- BaY3Pt4 [Pmn21], (010) surface: DFT-r2SCAN WF 1.7 eV